TaWMo2S8 (Cm) was studied in LDA, where its electronic DOS in a window of about ±0.4 eV centered on the Fermi energy equals 0.271 states/eV per atom. Within LAK, NbW2AlC2 (P63/mmc) (constrained to the ZrW2AlC2 lattice) (remark: doubtful: the average over energy may be far from the value at the Fermi level itself, and can even change the other way) is found to have an electronic DOS in a window of about ±0.4 eV centered on the Fermi energy of 0.532 states/eV per atom. AgAu5In4Sb4 (P-1) (+0.5% biaxial strain in the (100) plane) was studied in PBEsol, where its electronic DOS in a window of about ±0.4 eV centered on the Fermi energy equals 0.382 states/eV per atom, its strain energy equals 0.263 meV/atom and its mean in-plane stress (negative in compression) equals 0.442 GPa. Within AM05, Fe2As2O7 (P21/c) is found to have an electronic DOS in a window of about ±0.4 eV centered on the Fermi energy of 0.482 states/eV per atom, a near-EF spin polarization of -96.95 % and a maximum site-projected spin moment of 3.612 μB. Fe4CoPt3B4 (Amm2) was studied in PBEsol, where its electronic DOS in a window of about ±0.4 eV centered on the Fermi energy equals 0.714 states/eV per atom, its near-EF spin polarization equals -39.51 % and its maximum site-projected spin moment equals 2.550 μB. Sc5Ga3 (P63/mcm) (constrained to the Sc5Pb3 lattice) was studied in PBEsol, where its electronic DOS in a window of about ±0.4 eV centered on the Fermi energy equals 1.210 states/eV per atom. Sr3NiBi2O9 (P-3m1) was studied in r²SCAN, where its electronic DOS in a window of about ±0.4 eV centered on the Fermi energy equals 0.099 states/eV per atom. Within r²SCAN, CoNiSi2 (Pmn21) (+5.4% shear deformation between [010] and [001]) is found to have an electronic DOS in a window of about ±0.4 eV centered on the Fermi energy of 0.384 states/eV per atom, a strain energy of 16.43 meV/atom and a shear stress τ of 8.321 GPa.